Simulation summary

formula & system & functional & remark & isotropic hyperfine constant a(²⁹Si) [MHz] & b(²⁹Si) (A∥ = a + 2b) [MHz] \\
\hline
Si & nearest-neighbor Na$_{\mathrm{i}}$–Zn$_{\mathrm{Si}}$ pair, charge 0, spin 1/2, about Cs symmetry, nucleus: Si with 4 Si at 2.33 to 2.35 Å, 3.86 Å from the atom with the most spin & r²SCAN on HSE06 geometries & probably depends on the cell's size; the isotropic part lacks core polarization & -8.71 & -3.80 \\